Computed values

Compound	Symmetry	System	Method	Remark	Result
monoclinic (P21/c) ZrO2 with Y on 6.25% of the cation sites and compensating vacancies on 1.56% of the O sites	-	clamped to the polar phase's (001) plane at 0% biaxial strain, in its own lowest orientation, one quasi-random Zr30Y2O63 cell	r2SCAN+rVV10	not checked against measurements	calculated electronic band gap (counting any defect levels) 4.1 eV
Cu(100) bearing 3.9 terrace I per nm²	-	etch step *CuI + *I → CuI2(g) (the Cu is an adatom, and takes I from the terrace), 1.01 nm² cell	r2SCAN+rVV10	the open-shell product is less sure	ΔZPE of reaction with the products at infinite separation -0.02 eV
the reaction Ru(chd)(CO)3* → Ru(chd)(CO)2* + CO* on Ru(0001) precovered with 10.1 H per nm²	-	1.59 nm² cell, chd: 1,3-cyclohexadiene	harmonic transition-state theory on rev-vdW-DF2	this method missed its lab check on clean surfaces' barriers; the search may have missed a lower arrangement of the layer; no saddle was found on the path; may be too fast, as any rise to the separated fragments isn't counted	decadic logarithm of the reactive sticking coefficient at 300 °C in the absence of blocking by the layer 0.0
adsorption structure of MoO2Cl2 on unterminated cubic TaN(100), distorted	-	coverage 0.65 per nm², intact	r2SCAN+rVV10	the thin slab distorts; the surface is metastable, as it has a lower form	deformation energy of the surface 2.45 eV; ΔE_def of the adsorbate 6.85 eV; interaction energy (E_int) of the distorted fragments, adsorbate and surface -16.05 eV; adsorption energy contribution from nonlocal vdW correlation -0.64 eV; change in zero-point energy upon adsorption 0.04 eV; harmonic wavenumber of the highest-frequency adsorbate mode 725 cm⁻¹
reaction Mo(C6H6)2* → Mo(cyclo[CCHCHCHCHCH])(C6H6)* + H* on Mo(110) precovered with 4.6 O per nm²	-	1.75 nm² cell	optB88-vdW//rev-vdW-DF2	the same calculation in rev-vdW-DF2 missed its lab check on clean surfaces' barriers; any barrier to entering the layer is left out	transition-state energy relative to the gas-phase reactant -0.99 eV
the second transition state in the aqueous cleavage of the B-O bond of B(OH)2-OSi(OH)3 (a cluster model of borosilicate glass) by F⁻	-	3 further explicit waters, etchant at 1 mol/L, associative path; at this point: B-O breaks	ωB97M-V/SMD//B3LYP-D4	-	B-O Wiberg bond order (bond to the leaving group) 0.17; IAO-derived charge of the boron center 0.98 e; IAO charge on the leaving O -1.03 e
reaction MoH2Cp2(g) + 2 SiCl4(g) + 4 H2(g) → MoSi2(s) + 2 CpH(g) + 8 HCl(g)	-	-	optB88-vdW//rev-vdW-DF2	this method missed its lab check, putting depositions too far uphill	ΔE_elec of reaction 5.31 eV; Gibbs free energy of reaction at 200 °C and 1 bar partial pressure of each gas 2.97 eV; Gibbs free energy of reaction at 300 °C and 1 bar partial pressure of each gas 2.47 eV; Gibbs free energy of reaction at 400 °C and 1 bar partial pressure of each gas 1.97 eV
fragmentation of adsorbed SiH3OCH(CH3)2 into CH3CH(CH3)O and SiH3 adspecies on Si-terminated TiSi2(111), Strukturbericht C54	-	-	harmonic transition-state theory on RPBE//rev-vdW-DF2	a lower path, on which other bonds change too, may exist; the barrier may be too low, as DFT didn't follow the whole path; DFT didn't follow the whole path; the reactant is unbound in this method, so this means little	decadic logarithm of the forward rate coefficient in s⁻¹ at 200 °C 0.2; decadic logarithm of the forward rate coefficient in s⁻¹ at 300 °C 2.2; decadic logarithm of the forward rate coefficient in s⁻¹ at 400 °C 3.5
anatase-phase TiO2 with 1 Ca substituted for Ti and 1 O atom removed in a cell of 12 formula units	-	lowest arrangement found, stress-free	r2SCAN+rVV10	this method missed its lab check; the rutile cell is partly reconstructed; the rutile cell can't hold a distortion that may lower it; these methods wrongly put other TiO2 phases below rutile	relative phase energy E − E(rutile) -51.8 meV per formula unit
amorphous In-Ga-Zn oxide (In:Ga:Zn = 1:4:1)	-	Ga atom (with a share of the trapped electrons; neighbours O at 1.94, 2.01, 2.06 and 2.10 Å; nearest metal Ga at 2.44 Å; 1.48 Å from the defect) at an O vacancy holding one H (charge -1; as H on metal; the missing O was bonded to 3 Ga; nearest metals Ga at 1.5 Å, Ga at 1.6 Å, Ga at 2.1 Å, Ga at 2.7 Å and Ga at 3.4 Å)	LAK ΔSCF on r2SCAN geometries	not checked against measurements; a learned potential made the glass; metals trap two of the electrons, and in HSE06 such forms are almost never as stable as charge +1; without the cell's charged background, about 0.2 eV higher per unit of positive charge	Ga 2p chemical shift in binding energy, referenced to the average of all Ga sites in the defect-free film -0.66 eV
rutile TiO2	P42/mnm	Nb on Ti's site	r2SCAN with HSE06 band edges	a further charge may be stable; this method missed its lab check	most positive stable charge state 1 e; lowest stable net charge 0.00 e
the gas-phase reaction SiCl3(OiPr) → SiCl3(OH) + propene	-	-	transition-state theory on ωB97M(2)//PBE0-D3(BJ)	not checked against measurements	log10 of the high-pressure-limit unimolecular rate constant k∞ in s⁻¹ at 200 °C -11.2; log10 of the high-pressure-limit unimolecular rate constant k∞ in s⁻¹ at 300 °C -6.8; log10 of the high-pressure-limit unimolecular rate constant k∞ in s⁻¹ at 400 °C -3.7
ordered GeSe0.75S0.25	P-1	Cl at the S position, an ordered alloy	r2SCAN+rVV10 with HSE06 band edges + a hydrogenic model with r2SCAN's band mass	this method missed its lab check	donor level (1+/0) above Ev 1.44 eV; donor level (1+/0) below Ec 0.01 eV
an O vacancy near the interface of monoclinic HfO2(001) on amorphous SiO2	-	2.2 Å into the amorphous SiO2 from interface 1, total charge 0, reaction: Si-Si + H2 → Si-H + H-Si	RPBE	one path at one site in one model; an end point may not be fully relaxed; may include a change elsewhere in the stack; the path dips below its end; not checked against measurements	total-energy change from initial to final state -0.30 eV
amorphous indium zinc oxide (In:Zn = 5:1 in atomic ratio) with interstitial hydrogen	-	174-atom sample no. 5	r2SCAN + transition-state theory	a learned potential made the glass; not checked against measurements	ratio of proton to deuteron diffusion coefficients at 100 °C 2.9; ratio of proton to deuteron diffusion coefficients at 200 °C 2.2; ratio of proton to deuteron diffusion coefficients at 300 °C 1.9; ratio of proton to deuteron diffusion coefficients at 400 °C 1.7
Al-terminated D513 Pd2Al3(0001) with a flat, clean surface	-	cut with its top layer 1.02 Å above the next (Pd) layer, primitive surface cell	r2SCAN + Boltzmann transport	this method missed its lab check on pure metals	complement of the specularity parameter, 1 - p (0 for specular scattering) 0.089; surface-scattering contribution to the resistivity–thickness product per surface, thick-film limit 1.88 μΩ cm nm; fraction of drift momentum lost in electron scattering, 1 - p, before relaxation (0 if specular) 0.093; fully diffuse value of one surface's contribution to (ρ − ρ0)d in a thick film 21.04 μΩ cm nm
clean (110) facet of W	-	(cyclopentadienyl)tris(dimethylamido)hafnium adsorbed on a full inhibitor layer of HCOOH (bound by HCOOH → CHO2* + ½ H2; 7.4 per nm²), less one molecule per cell,, 1.48 nm² cell	transition-state theory on rev-vdW-DF2//r2SCAN+rVV10	not checked against measurements; with estimated vibrations	Ea(molecular desorption, 250 °C) in the Arrhenius rate law 0.74 eV; log10 of the rate constant for non-dissociative desorption in s⁻¹ at 150 °C 10.2; log10 of the rate constant for non-dissociative desorption in s⁻¹ at 250 °C 11.9; log10 of the rate constant for non-dissociative desorption in s⁻¹ at 350 °C 13.1
normal Si-Si bond near the interface between SiO2 and Si0.75Ge0.25(001) strained to the Si lattice constant	-	1.6 Å into the Si0.75Ge0.25 from interface 1, total charge 0, reaction: Si-Si + HF → Si-F + H-Si	r2SCAN+rVV10	one path at one site in one model; the products have a lower arrangement; not checked against measurements	reverse barrier 1.62 eV; total-energy change from initial to final state 0.31 eV
excess Cu atom dissolved in P-doped SiO2 glass with P:Si of 1:8	-	charge +2, Fermi level at mid-gap, mean over cells' lowest sites	DD-PBE0 on r2SCAN geometries	not checked against measurements; the glass is a bond-switching model	dissolution energy with respect to a free Cu atom -0.88 eV
perovskite modification of PbTiO3	-	(001) film at +2% biaxial strain, space group Amm2, pseudocubic axes a ≤ b, single domain at 0 K and fixed strain	r2SCAN+rVV10 with PBEsol's Born charges and ε∞	this method missed its lab check; the cell is polar, so this may be a frozen ferroelectric's response	average total (electronic + ionic) dielectric constant 170; zero-frequency dielectric constant for E ⊥ film plane 123; static dielectric constant along a 193; static dielectric constant along b 194; static permittivity εc 123
carbon (C)	Fd-3m	under a constant hydrostatic pressure of 8 GPa, in tension along [111], other stresses relaxed, stress and strain counted from the hydrostatic state	r²SCAN	-	transverse strain perpendicular to the loading direction and to [1-10] at 13.2% tensile strain -0.5 %; transverse strain perpendicular to the loading direction and to [1-10] at 13.8% tensile strain -0.6 %; transverse strain perpendicular to the loading direction and to [1-10] at 14.4% tensile strain -0.6 %; transverse strain perpendicular to the loading direction and to [1-10] at 15% tensile strain -0.7 %
bixbyite In2O3	Ia-3	Rh on In's site, on the 8a site with 6 O neighbours at a mean 2.18 Å	r2SCAN with HSE06 band edges	-	zero-phonon line for hole capture in charge state 0 1.66 eV; structural relaxation energy after a defect of charge 0 captures a hole 0.52 eV; mean phonon energy ħω for hole capture at q = 0 57 meV; S (Huang–Rhys, lower bound) for h⁺ capture at q = 0 9.1; classical activation barrier to radiationless hole capture at a centre of charge 0 0.63 eV; luminescence band width at room temperature for capture of a hole by the defect with charge 0 0.45 eV
one F atom replacing one O atom in amorphous In-Zn oxide (In:Zn atomic ratio 2:1)	-	charge -1, as a fluoride ion, with two electrons trapped near it, with F bonded to Zn at 2.05 Å, In at 2.09 Å	r²SCAN	a learned potential made the glass; in a larger cell the conduction band may take its electrons	ω_max of the defect (harmonic, host fixed) 405 cm⁻¹; Bader charge q_Bader of that F -0.80 e
dissociative electron ionisation of an isolated HfOCl molecule giving neutral HfO, Cl⁺ and 2 outgoing electrons	-	-	B2GP-PLYP-D3(BJ)//ωB97X-D3(BJ)	not checked against measurements	minimum energy thermochemically required for the reaction at 0 K 17.15 eV